We ran r2SCAN+rVV10 on the tungsten tin sulfide WSn2S6 (C2/m) (-2% [010] uniaxial strain) and found that its lattice constant a is 16.17 Å, its lattice constant b is 3.456 Å, its lattice constant c is 7.255 Å, its density is 5.136 g/cm³, its mean distance to the nearest neighbour is 2.464 Å and its shortest distance from W to its first shell of neighbours is 2.392 Å.
We ran BEEF-vdW on BaSrCa2Zn4Ge4 (C2/m) and found that its density of states within about 0.4 eV of the Fermi level is 0.246 states/eV per atom.